First-principles data

1. In3Al5P6As2 [R3m]: PET-OMAD-S (machine-learned potential) Voigt–Reuss–Hill shear modulus 34.60 GPa, E_Hill 89.33 GPa, elastic modulus C11 122.8 GPa, elastic modulus C12 48.04 GPa, elastic modulus C13 40.51 GPa, elastic modulus C33 137.5 GPa
2. AlFeMnV [F-43m]: MACE-MPA-0 (machine-learned potential) Voigt–Reuss–Hill shear modulus 96.31 GPa, E_Hill 246.9 GPa, elastic modulus C11 295.0 GPa, elastic modulus C12 135.2 GPa, elastic modulus C44 109.1 GPa, polycrystalline Poisson's ratio ν (Hill average) 0.282
3. RbIF [I4/mmm], in the CsIF lattice: r²SCAN Voigt–Reuss–Hill shear modulus 4.20 GPa, E_Hill 11.05 GPa, elastic modulus C11 17.73 GPa, elastic modulus C12 -0.88 GPa, elastic modulus C13 6.99 GPa
4. Ca3SO6 [R-3]: MACE-MPA-0 (machine-learned potential) Voigt–Reuss–Hill shear modulus 62.00 GPa, E_Hill 160.1 GPa, elastic modulus C11 227.6 GPa, elastic modulus C12 81.82 GPa, elastic modulus C13 75.49 GPa, elastic modulus C33 230.7 GPa
5. Cd3ZnSTeSe2 [Amm2]: PET-OMAD-S (machine-learned potential) Voigt–Reuss–Hill shear modulus 16.87 GPa, E_Hill 45.47 GPa, polycrystalline Poisson's ratio ν (Hill average) 0.348, longitudinal acoustic velocity (polycrystalline average) 3.623 km s⁻¹, polycrystalline transverse sound velocity 1.750 km s⁻¹, Debye temperature ΘD from the average sound velocity 194.9 K
6. Ni7Pt [Cmmm]: PET-OMat-S (machine-learned potential) Voigt–Reuss–Hill shear modulus 88.65 GPa, E_Hill 232.7 GPa, polycrystalline Poisson's ratio ν (Hill average) 0.312, longitudinal acoustic velocity (polycrystalline average) 5.440 km s⁻¹, polycrystalline transverse sound velocity 2.842 km s⁻¹, Debye temperature ΘD from the average sound velocity 419.9 K
7. Cu4Co4TaTi3 [Pmm2]: MACE-MPA-0 (machine-learned potential) Voigt–Reuss–Hill shear modulus 53.02 GPa, E_Hill 143.7 GPa, polycrystalline Poisson's ratio ν (Hill average) 0.355, longitudinal acoustic velocity (polycrystalline average) 5.184 km s⁻¹, polycrystalline transverse sound velocity 2.456 km s⁻¹, Debye temperature ΘD from the average sound velocity 351.5 K
8. Au6CrHf [P4/mmm]: MACE-MPA-0 (machine-learned potential) (remark: not the ground state) Voigt–Reuss–Hill shear modulus 24.49 GPa, E_Hill 69.14 GPa, elastic modulus C11 151.9 GPa, elastic modulus C12 113.1 GPa, elastic modulus C13 122.3 GPa, elastic modulus C33 149.5 GPa
9. Ni7Pt3Fe2 [C2/m]: EAM (force field) Voigt–Reuss–Hill shear modulus 61.82 GPa, E_Hill 168.0 GPa, polycrystalline Poisson's ratio ν (Hill average) 0.359, longitudinal acoustic velocity (polycrystalline average) 4.601 km s⁻¹, polycrystalline transverse sound velocity 2.156 km s⁻¹, Debye temperature ΘD from the average sound velocity 319.9 K
10. Mo5NbTi2 [P4_2/mmc]: PET-OMAD-S (machine-learned potential) Voigt–Reuss–Hill shear modulus 46.16 GPa, E_Hill 128.4 GPa, highest Gamma-point phonon wavenumber of the calculated cell 285.1 cm⁻¹, E − E(I4/mmm ordering) 1.891 meV per atom, polycrystalline Poisson's ratio ν (Hill average) 0.390, longitudinal acoustic velocity (polycrystalline average) 5.358 km s⁻¹
11. RhZnTe [F-43m]: SevenNet-l3i5 (machine-learned potential) Voigt–Reuss–Hill shear modulus 23.41 GPa, E_Hill 65.62 GPa, elastic modulus C11 135.8 GPa, elastic modulus C12 98.45 GPa, elastic modulus C44 27.23 GPa, polycrystalline Poisson's ratio ν (Hill average) 0.401
12. SnIn2BaO6 [R-3], in the SrIn2SnO6 lattice: r²SCAN Voigt–Reuss–Hill shear modulus 50.62 GPa, E_Hill 134.2 GPa, elastic modulus C11 255.0 GPa, elastic modulus C12 110.2 GPa, elastic modulus C13 76.93 GPa
13. Cu2SiSe3 [Cc]: PET-OMat-S+D3(BJ) (machine-learned potential) Voigt–Reuss–Hill shear modulus 27.20 GPa, E_Hill 72.49 GPa, polycrystalline Poisson's ratio ν (Hill average) 0.332, longitudinal acoustic velocity (polycrystalline average) 4.508 km s⁻¹, polycrystalline transverse sound velocity 2.259 km s⁻¹, Debye temperature ΘD from the average sound velocity 276.3 K
14. Ni8PtFeMn2 [Cm]: PET-OMat-S (machine-learned potential) Voigt–Reuss–Hill shear modulus 92.97 GPa, E_Hill 238.3 GPa, polycrystalline Poisson's ratio ν (Hill average) 0.282, longitudinal acoustic velocity (polycrystalline average) 5.578 km s⁻¹, polycrystalline transverse sound velocity 3.075 km s⁻¹, Debye temperature ΘD from the average sound velocity 449.6 K
15. Ga4InSb2As3 [Imm2]: PET-OMat-S (machine-learned potential) Voigt–Reuss–Hill shear modulus 29.05 GPa, E_Hill 72.93 GPa, polycrystalline Poisson's ratio ν (Hill average) 0.255, HV (empirical estimate) 4.386 GPa, longitudinal acoustic velocity (polycrystalline average) 4.113 km s⁻¹, polycrystalline transverse sound velocity 2.358 km s⁻¹
16. PbInCo2Ir2Hf2 [P-4m2]: PET-OMat-S (machine-learned potential) Voigt–Reuss–Hill shear modulus 61.17 GPa, E_Hill 162.6 GPa, elastic modulus C11 253.3 GPa, elastic modulus C12 91.29 GPa, elastic modulus C13 130.9 GPa, elastic modulus C33 211.9 GPa
17. AuY8 [P-62m]: SevenNet-l3i5 (machine-learned potential) Voigt–Reuss–Hill shear modulus 12.70 GPa, E_Hill 34.75 GPa, elastic modulus C11 61.34 GPa, elastic modulus C12 37.72 GPa, elastic modulus C13 34.04 GPa, elastic modulus C33 61.81 GPa
18. TiZrAl4 [F-43m]: PET-OMAD-S (machine-learned potential) Voigt–Reuss–Hill shear modulus 83.58 GPa, E_Hill 198.4 GPa, elastic modulus C11 223.6 GPa, elastic modulus C12 46.54 GPa, elastic modulus C44 80.43 GPa, polycrystalline Poisson's ratio ν (Hill average) 0.187
19. Hf2LaKO6 [P4/mmm], in the KLaTi2O6 lattice: MACE-MPA-0 (machine-learned potential) Voigt–Reuss–Hill shear modulus 112.1 GPa, E_Hill 299.1 GPa, elastic modulus C11 518.0 GPa, elastic modulus C12 163.1 GPa, elastic modulus C13 190.6 GPa, elastic modulus C33 585.4 GPa
20. GePtO4 [I4_1md]: MACE-MPA-0 (machine-learned potential) Voigt–Reuss–Hill shear modulus 67.15 GPa, E_Hill 179.1 GPa, elastic modulus C11 328.4 GPa, elastic modulus C12 41.65 GPa, elastic modulus C13 121.6 GPa, elastic modulus C33 431.8 GPa
21. Bi4Pt4Zr2Hf [Ama2]: MACE-MPA-0+D3(BJ) (machine-learned potential) Voigt–Reuss–Hill shear modulus 38.18 GPa, E_Hill 102.7 GPa, highest Gamma-point phonon wavenumber of the calculated cell 190.8 cm⁻¹, E − E(I-42m ordering) 8.269 meV per atom, polycrystalline Poisson's ratio ν (Hill average) 0.345, longitudinal acoustic velocity (polycrystalline average) 3.631 km s⁻¹
22. GaAl2Pd3Zr3 [Amm2]: MACE-MPA-0 (machine-learned potential) (remark: doubtful: it relaxed to a cell whose proportions differ from the given one's by over 8%) Voigt–Reuss–Hill shear modulus 36.30 GPa, E_Hill 99.67 GPa, polycrystalline Poisson's ratio ν (Hill average) 0.373, longitudinal acoustic velocity (polycrystalline average) 4.925 km s⁻¹, polycrystalline transverse sound velocity 2.218 km s⁻¹, Debye temperature ΘD from the average sound velocity 284.6 K
23. SnSr6O8 [Fm-3m]: rigid-ion Morse (force field) Voigt–Reuss–Hill shear modulus 41.50 GPa, E_Hill 104.3 GPa, elastic modulus C11 142.1 GPa, elastic modulus C12 36.25 GPa, elastic modulus C44 35.26 GPa, polycrystalline Poisson's ratio ν (Hill average) 0.257
24. PdCaPO6 [P312], in the BaPdPO6 lattice: SevenNet-0 (machine-learned potential) Voigt–Reuss–Hill shear modulus 19.78 GPa, E_Hill 52.64 GPa, elastic modulus C11 149.4 GPa, elastic modulus C12 74.52 GPa, elastic modulus C13 -0.78 GPa, elastic modulus C33 77.99 GPa